DFT results

r²SCAN+rVV10 predicts that CdPbGeO4 [Pmc21, no. 26] (fixed CdSnGeO4 cell) (remark: doubtful: the gap is so narrow that the bands may be crossed or inverted) has a computed bandgap energy of 0.05 eV.
mBEEF gives Zr2InC MAX phase [P63/mmc, no. 194] a computed bandgap energy of 0.00 eV.
HISS predicts that CuGa2AsS2 [I-4m2, no. 119] has a computed bandgap energy of 1.69 eV.
HSE06 predicts that TiNbMoAl5 [P4/mmm, no. 123] has a computed bandgap energy of 0.00 eV.
MS0 gives Cd4SnS5 [I4/mmm] a computed bandgap energy of 0.00 eV.
HSE06 predicts that chalcopyrite AgGaSe2 [I-42d, no. 122] (+2.4% uniaxial deformation along [110]) has a computed bandgap energy of 1.39 eV. Measurements on unstrained AgGaSe2 (chalcopyrite, I-42d) find a band gap of 1.8 eV (298 K, direct).
HSE06+D3(BJ) predicts that YOBr [R-3m] has a computed bandgap energy of 4.88 eV.
r²SCAN+rVV10 predicts that Sc3Co6In2Ga [C2/m, no. 12] has a computed bandgap energy of 0.00 eV.
HISS gives ZnTl2SnAs4 [I-42m, no. 121] a computed bandgap energy of 0.00 eV.
HSE06 predicts that Mg4Zn2In [R-3m, no. 166] (fixed Mg4Au2In cell) has a computed bandgap energy of 0.00 eV.
HSE06 predicts that Li2MgGeTe4 [I-4, no. 82] (+2% isotropic strain within the (001) plane) has a computed bandgap energy of 1.86 eV.
HSE06 gives Al4PAs2Sb [R3m, no. 160] (+3% [0001] uniaxial strain, lateral dimensions fixed) a computed bandgap energy of 1.00 eV.
HSE06 gives BaZn2Bi2 [Fmmm, no. 69] a computed bandgap energy of 0.00 eV.
r²SCAN gives La2AgGa3 [P3m1] (at 1.5 GPa) a computed bandgap energy of 0.00 eV.
rev-vdW-DF2 gives SiO2 [P21/c, no. 14] (-1.6% isotropic strain within the (001) plane) a computed bandgap energy of 5.51 eV. In experiments on unstrained SiO2 (quartz, P3121), the band gap is 9.0 eV (approximate).
HSE06 predicts that BaIr2Pd [R3m] has a computed bandgap energy of 0.00 eV.